Computed values

third intermediate in the aqueous cleavage of the Si-N bond of Si(OH)-NH at a corner of the cage Si4(NH)6, whose other corners bear H (a cluster model of silicon nitride) by H3PO4, 3 further explicit waters, etchant at 1 mol/L, associative path; at this point: adduct by ωB97M-V/SMD//B3LYP-D4 -> Wiberg bond index (WBI) for the Si-N bond to the departing group 0.77, IAO charge on the central Si atom 1.78 e, partial charge on the leaving nitrogen from intrinsic atomic orbital analysis -1.19 e
the second transition state in the aqueous cleavage of the Si-N bond of SiF3-N(SiH3)2 (a cluster model of silicon nitride) by HF2⁻, 4 further explicit waters, etchant at 1 mol/L, associative path; at this point: Si-F forms and H transfer by ωB97M-V/SMD//B3LYP-D4 -> Wiberg bond index (WBI) for the Si-N bond to the departing group 0.65, IAO charge on the central Si atom 1.96 e, partial charge on the leaving nitrogen from intrinsic atomic orbital analysis -1.35 e, Wiberg bond order of the Si–F bond being formed 0.17
the first transition state in the aqueous cleavage of the Si-N bond of Si(OSiH3)2(NH2)-NHSiH3 (a cluster model of silicon oxynitride) by H3PO4 with H3O⁺, 3 further explicit waters, etchant at 1 mol/L, its parts already together, associative path; at this point: Si-O forms by ωB97M-V/SMD//B3LYP-D4 -> Wiberg bond index (WBI) for the Si-N bond to the departing group 0.81, IAO charge on the central Si atom 1.83 e, partial charge on the leaving nitrogen from intrinsic atomic orbital analysis -1.16 e, Wiberg bond order of the Si–O bond being formed 0.21
second transition state in the aqueous cleavage of the Si-N bond of Si(OSiH3)3-NHSiH3 (a cluster model of silicon oxynitride) by HF with H3PO4, 3 further explicit waters, etchant at 1 mol/L, its parts already together, associative path; at this point: Si-N breaks by ωB97M-V/SMD//B3LYP-D4 -> Wiberg bond index (WBI) for the Si-N bond to the departing group 0.18, IAO charge on the central Si atom 1.95 e, partial charge on the leaving nitrogen from intrinsic atomic orbital analysis -0.98 e
first intermediate of water attack on the Si-N bond of Si(OH)3-NHSiH3, a silicon nitride cluster model, in aqueous solution, 4 further explicit waters, in pure water, associative path; at this point: adduct by ωB97M-V/SMD//B3LYP-D4 -> Wiberg bond index (WBI) for the Si-N bond to the departing group 0.41, IAO charge on the central Si atom 1.82 e, partial charge on the leaving nitrogen from intrinsic atomic orbital analysis -0.94 e
seventh transition state in the aqueous cleavage of the Si-N bond of SiF3-NHSi(OH)3 (a cluster model of silicon nitride) by water (helped by H3PO4), 3 further explicit waters, etchant at 1 mol/L, associative path; at this point: Si-N breaks by ωB97M-V/SMD//B3LYP-D4 -> Wiberg bond index (WBI) for the Si-N bond to the departing group 0.16, IAO charge on the central Si atom 2.08 e, partial charge on the leaving nitrogen from intrinsic atomic orbital analysis -1.02 e
second transition state in the aqueous cleavage of the Si-N bond of Si(OSi(OH)3)(OH)2-NHSiH3 (a cluster model of nitride with silica on it) by F⁻ with NH4⁺, 3 further explicit waters, etchant at 1 mol/L, its parts already together, associative path; at this point: H transfer by ωB97M-V/SMD//B3LYP-D4 -> Wiberg bond index (WBI) for the Si-N bond to the departing group 0.56, IAO charge on the central Si atom 1.90 e, partial charge on the leaving nitrogen from intrinsic atomic orbital analysis -1.03 e
fourth transition structure for aqueous-phase cleavage of Si-N in SiF3-NHSi(CH3)3 by HF2⁻ ion, as a cluster model of SiCN, 3 further explicit waters, etchant at 1 mol/L, associative path; at this point: Si-N breaks and H transfer by ωB97M-V/SMD//B3LYP-D4 -> Wiberg bond index (WBI) for the Si-N bond to the departing group 0.04, IAO charge on the central Si atom 2.04 e, partial charge on the leaving nitrogen from intrinsic atomic orbital analysis -1.01 e
third intermediate in the aqueous cleavage of the Si-N bond of Si(NH2)(OH)2-N(SiH3)2 (a cluster model of silicon nitride) by HF2⁻ with NH4⁺, 3 further explicit waters, etchant at 1 mol/L, its parts already together, associative path; at this point: adduct by ωB97M-V/SMD//B3LYP-D4 -> Wiberg bond index (WBI) for the Si-N bond to the departing group 0.42, IAO charge on the central Si atom 1.86 e, partial charge on the leaving nitrogen from intrinsic atomic orbital analysis -1.10 e
the fourth intermediate in the aqueous cleavage of the Si-N bond of Si(NHSiH3)(NH2)2-NHSiH3 (a cluster model of silicon nitride) by H2F3⁻, 3 further explicit waters, etchant at 1 mol/L, associative path; at this point: adduct by ωB97M-V/SMD//B3LYP-D4 -> Wiberg bond index (WBI) for the Si-N bond to the departing group 0.50, IAO charge on the central Si atom 1.80 e, partial charge on the leaving nitrogen from intrinsic atomic orbital analysis -0.98 e
fourth transition state (TS4) of water attack, assisted by NH3, on the Si-N bond of the silicon nitride model cluster Si(NH2)F2-NHSiH3 in aqueous solution, 3 further explicit waters, etchant at 1 mol/L, associative path; at this point: H transfer by ωB97M-V/SMD//B3LYP-D4 -> Wiberg bond index (WBI) for the Si-N bond to the departing group 0.59, IAO charge on the central Si atom 1.85 e, partial charge on the leaving nitrogen from intrinsic atomic orbital analysis -1.17 e
second transition state in the aqueous cleavage of the Si-N bond of SiF3-NHSi(OH)3 (a cluster model of silicon nitride) by acid hydrolysis with H3O⁺, 3 further explicit waters, etchant at 1 mol/L, associative path; at this point: H transfer by ωB97M-V/SMD//B3LYP-D4 -> Wiberg bond index (WBI) for the Si-N bond to the departing group 0.76, IAO charge on the central Si atom 1.99 e, partial charge on the leaving nitrogen from intrinsic atomic orbital analysis -1.22 e
second transition state for Si–N bond cleavage in Si(OH)3-N(CH3)SiH3 (SiCN cluster model) by HF in aqueous solution, 3 further explicit waters, etchant at 1 mol/L, associative path; at this point: Si-N breaks by ωB97M-V/SMD//B3LYP-D4 -> Wiberg bond index (WBI) for the Si-N bond to the departing group 0.21, IAO charge on the central Si atom 1.94 e, partial charge on the leaving nitrogen from intrinsic atomic orbital analysis -0.82 e